formula  case  theory  remark  result
gas-phase oxidative addition Rh(EtCp) + H2 → RhH2(EtCp)  -  ωB97M-V on a saddle from the learned potential OrbMol-v2  not checked against measurements; DFT didn't confirm this saddle  transition-state electronic energy relative to the separated reactants (triplet path, step 1 of 2) -3.4 kJ/mol
gas-phase silylation Pt(MeCp)(CH3)3 + SiH4 → Pt(MeCp)(SiH3)(CH3)2 + CH4  -  ωB97M-V on a saddle from the learned potential OrbMol-v2  not checked against measurements; DFT didn't confirm this saddle  relative electronic energy ΔE of the singlet TS (separated reactants as zero) 137.5 kJ/mol
the gas-phase oxidative addition Ru(cymene) + SiH4 → RuH(cymene)(SiH3)  cymene: p-cymene  r²SCAN-D4 on a saddle from the learned potential OrbMol-v2  not checked against measurements; DFT didn't confirm this saddle  relative electronic energy ΔE of the singlet TS (separated reactants as zero) 42.5 kJ/mol
gas-phase ligand exchange InCp + AlCl3 → InCl + AlCpCl2  -  r²SCAN-D4 on a saddle from the learned potential OrbMol-v2  not checked against measurements; DFT didn't confirm this saddle  electronic energy of the transition structure in step 1 of the 2-step singlet mechanism referenced to the isolated reactants -78.4 kJ/mol
gas-phase H2O activation by Ni(CO)3 through oxidative addition to yield NiH(OH)(CO)3  -  ωB97M-V on a saddle from the learned potential OrbMol-v2  not checked against measurements; DFT didn't confirm this saddle  relative electronic energy ΔE of the singlet TS (separated reactants as zero) 182.6 kJ/mol
ligand-exchange pathway from SiCl(CH3)3 + Zn(C2H5)2 to SiCl(CH2CH3)(CH3)2 + Zn(C2H5)(CH3) in the gas phase  -  ωB97M-V on a saddle from the learned potential OrbMol-v2  not checked against measurements; DFT didn't confirm this saddle  relative electronic energy ΔE of the singlet TS (separated reactants as zero) 161.7 kJ/mol
the gas-phase oxidative addition Pt(PF3)3 + SiH4 → PtH(SiH3)(PF3)3  -  PBE0-D3(BJ) on a saddle from the learned potential OrbMol-v2  not checked against measurements; DFT didn't confirm this saddle  electronic energy of the transition structure in step 2 of the 2-step singlet mechanism referenced to the isolated reactants -30.4 kJ/mol
the gas-phase oxidative addition RhCl(CO) + Si2H6 → Rh(SiH3)2Cl(CO)  -  r²SCAN-D4 on a saddle from the learned potential OrbMol-v2  not checked against measurements; DFT didn't confirm this saddle  transition-state electronic energy relative to the separated reactants (triplet path, step 2 of 2) -72.0 kJ/mol
gas-phase oxidative addition Ru(cymene) + H2 → RuH2(cymene)  cymene: p-cymene  PBE0-D3(BJ) on a saddle from the learned potential OrbMol-v2  not checked against measurements; DFT didn't confirm this saddle  transition-state electronic energy relative to the separated reactants (triplet path, step 1 of 2) -11.6 kJ/mol
gas-phase Si2H6 activation by MoBr4 through oxidative addition to yield Mo(SiH3)2Br4  -  PBE0-D3(BJ) on a saddle from the learned potential OrbMol-v2  not checked against measurements; DFT didn't confirm this saddle  electronic energy of the transition structure in step 2 of the 2-step singlet mechanism referenced to the isolated reactants 89.0 kJ/mol
abstraction reaction InCl3 + SiCl3 → InCl2 + SiCl4 in the gas phase  -  PW6B95-D3(BJ) on a saddle from the learned potential OrbMol-v2  not checked against measurements; DFT didn't confirm this saddle  TS electronic energy relative to isolated reactants (doublet surface) -25.6 kJ/mol
the gas-phase ligand exchange Rh(Me-amd)(CO)2 + AlH3 → RhH(CO)2 + AlH2(Me-amd)  Me-amd: N,N'-dimethylacetamidinate  ωB97M-V on a saddle from the learned potential OrbMol-v2  not checked against measurements; DFT didn't confirm this saddle  electronic energy of the transition structure in step 2 of the 2-step singlet mechanism referenced to the isolated reactants -178.3 kJ/mol
the gas-phase oxidative addition CuCl + H2O → CuH(OH)Cl  -  PBE0-D3(BJ) on a saddle from the learned potential OrbMol-v2  not checked against measurements; DFT didn't confirm this saddle  relative electronic energy ΔE of the singlet TS (separated reactants as zero) 118.1 kJ/mol
gas-phase protolysis CoCp2 + HCl → CoCpCl + CpH  -  PW6B95-D3(BJ) on a saddle from the learned potential OrbMol-v2  not checked against measurements; DFT didn't confirm this saddle  transition-state electronic energy relative to the separated reactants (quartet path) 43.5 kJ/mol
silyl-transfer reaction In(CH3)3 + Si2H6 → In(SiH3)(CH3)2 + SiH3CH3 in the gas phase  -  PBE0-D3(BJ) on a saddle from the learned potential OrbMol-v2  not checked against measurements; DFT didn't confirm this saddle  relative electronic energy ΔE of the singlet TS (separated reactants as zero) 124.1 kJ/mol
the gas-phase ligand exchange MoO2I2 + BH3 → MoH(O)2I + BH2I  -  r²SCAN-D4 on a saddle from the learned potential OrbMol-v2  not checked against measurements; DFT didn't confirm this saddle  electronic energy of the transition structure in step 2 of the 2-step singlet mechanism referenced to the isolated reactants -25.6 kJ/mol
gas-phase protolysis RhCp(CO)2 + HCl → RhCl(CO)2 + CpH  -  ωB97M-V on a saddle from the learned potential OrbMol-v2  not checked against measurements; DFT didn't confirm this saddle  relative electronic energy ΔE of the singlet TS (separated reactants as zero) 87.4 kJ/mol
protonolysis reaction IrF6(g) + N2H4(g) → Ir(NH2NH)F5(g) + HF(g)  -  r²SCAN-D4 on a saddle from the learned potential OrbMol-v2  not checked against measurements; DFT didn't confirm this saddle; strong spin-orbit coupling is left out  transition-state electronic energy relative to the separated reactants (doublet path, step 2 of 2) -44.8 kJ/mol
silyl-transfer reaction MoF6 + SiH4 → Mo(SiH3)F5 + HF in the gas phase  -  PBE0-D3(BJ) on a saddle from the learned potential OrbMol-v2  not checked against measurements; DFT didn't confirm this saddle  relative electronic energy ΔE of the singlet TS (separated reactants as zero) 165.7 kJ/mol
gas-phase Si2H6 activation by MoCl4 through oxidative addition to yield Mo(SiH3)2Cl4  -  ωB97M-V on a saddle from the learned potential OrbMol-v2  not checked against measurements; DFT didn't confirm this saddle  electronic energy of the transition structure in step 2 of the 2-step singlet mechanism referenced to the isolated reactants 105.0 kJ/mol
formation of Ti(SiF3)F3 from TiF4 and SiF2 via gas-phase insertion  -  PBE0-D3(BJ) on a saddle from the learned potential OrbMol-v2  not checked against measurements; DFT didn't confirm this saddle  relative electronic energy ΔE of the singlet TS (separated reactants as zero) 1.4 kJ/mol
gas-phase H2 activation by IrH(PF3)3 through oxidative addition to yield IrH3(PF3)3  -  PBE0-D3(BJ) on a saddle from the learned potential OrbMol-v2  not checked against measurements; DFT didn't confirm this saddle  electronic energy of the transition structure in step 1 of the 2-step singlet mechanism referenced to the isolated reactants -7.0 kJ/mol; electronic energy of the transition structure in step 2 of the 2-step singlet mechanism referenced to the isolated reactants -69.9 kJ/mol
gas-phase NH3 activation by CoCl2 through oxidative addition to yield CoH(NH2)Cl2  -  r²SCAN-D4 on a saddle from the learned potential OrbMol-v2  not checked against measurements; DFT didn't confirm this saddle  TS electronic energy relative to isolated reactants (doublet surface) 142.2 kJ/mol
gas-phase ligand exchange Rh(C2H4)2(acac) + Al(CH3)3 → Rh(C2H4)2(CH3) + Al(acac)(CH3)2  acac: acetylacetonate  PW6B95-D3(BJ) on a saddle from the learned potential OrbMol-v2  not checked against measurements; DFT didn't confirm this saddle; a far lower saddle may exist  electronic energy of the transition structure in step 1 of the 2-step singlet mechanism referenced to the isolated reactants -73.7 kJ/mol
the gas-phase protolysis Ni(CH2CHCH2)Cp + HCl → Ni(CH2CHCH2)Cl + CpH  -  ωB97M-V on a saddle from the learned potential OrbMol-v2  not checked against measurements; DFT didn't confirm this saddle  relative electronic energy ΔE of the singlet TS (separated reactants as zero) 63.1 kJ/mol
oxygen-transfer redox reaction MoO2I2(g) + CO(g) → MoOI2(g) + CO2(g)  -  PBE0-D3(BJ) on a saddle from the learned potential OrbMol-v2  not checked against measurements; DFT didn't confirm this saddle  transition-state electronic energy relative to the separated reactants (triplet path) 219.4 kJ/mol
gas-phase ligand substitution of WF6 with SiH3N(CH3)2, giving W(N(CH3)2)F5 and releasing SiH3F  -  ωB97M-V on a saddle from the learned potential OrbMol-v2  not checked against measurements; DFT didn't confirm this saddle  relative electronic energy ΔE of the singlet TS (separated reactants as zero) 14.6 kJ/mol
the gas-phase oxidative addition Ir(EtCp) + CH4 → IrH(EtCp)(CH3)  -  PBE0-D3(BJ) on a saddle from the learned potential OrbMol-v2  not checked against measurements; DFT didn't confirm this saddle; strong spin-orbit coupling is left out  transition-state electronic energy relative to the separated reactants (triplet path, step 1 of 2) 2.7 kJ/mol